{"formula": "gaseous C2F2", "case": "name: difluoroacetylene", "xc": "binary-encounter-Bethe (BEB) theory on Hartree-Fock orbitals with an ωB97M-V threshold", "σ_max (total electron-impact ionization) [Å²]": 5.23}